According to r²SCAN with spin–orbit coupling, holes in In6TeO12 [R-3] (remark: The holes are so heavy that they may hop rather than move in bands, which the calculation assumes) has a highest power factor over relaxation time (300 K) of 11 ×10¹⁰ W/(m K² s), a highest power factor over relaxation time (600 K) of 14 ×10¹⁰ W/(m K² s) and a highest power factor over relaxation time (900 K) of 15 ×10¹⁰ W/(m K² s).
At the r2SCAN level, RuB [P-6m2] shows a strongest Raman line of 544 cm-1.